Simulation summary

r2SCAN gives the titanium manganese ruthenium germanide Ti3Mn4Ru2Ge3 (I4/mmm, tetragonal) a shear elastic modulus of 63 GPa and a Young's modulus of 164 GPa.
r2SCAN predicts that the manganese telluride Mn3Te4 (C2/m, monoclinic) has a shear elastic modulus of 16 GPa and a Young's modulus of 44 GPa.